tetragonal Sc2BiO2 (101) surface (I4/mmm, #139), 7.0 Å thick layer by DFT (LDA) (remark: doubtful) => average DOS within approximately ±0.2 eV of the Fermi level 0.220 states/eV per atom
monoclinic HgSbTeI (Cm, #8), In_Hg, site fraction 1/6 by PET-OMAD-S (machine-learned potential) => ΔE_sub -0.02 eV
Ba2NiP (R3m) by PBEsol+DMFT => largest long-lived d-shell local moment in the paramagnetic state 0.057 μB, largest instantaneous d-electron local moment 0.902 μB, effective mass enhancement 1.087
orthorhombic Ca2CuGa3Al4 (C222, #21), Ge_Ga (5-fold site), site fraction 1/9 by DFT-HSE06 => ΔE_sub 0.11 eV
trigonal Be3Zn3SeTe5 (P3m1, #156) by GW (G0W0 from r2SCAN) => calculated width of the largest electronic gap close to EF 2.225 eV, calculated gap between the highest occupied and lowest unoccupied levels 2.225 eV
monoclinic YbH2O2Cl (010) surface (P21/m, #11), 3.5 Å thick layer by DFT-HSE06 (remark: doubtful) => calculated band gap Eg 0.28 eV
monoclinic ordered Sn0.5GeSi1.5C (Pm, #6) by DFT-r2SCAN => average DOS within approximately ±0.4 eV of the Fermi level 0.217 states/eV per atom
trigonal Zr3S3Se2Te (P3m1, #156), Ta_Zr (next to 6 S), site fraction 1/12 by TM (remark: doubtful: it includes the strain energy of another functional's geometry) => ΔE_sub 2.23 eV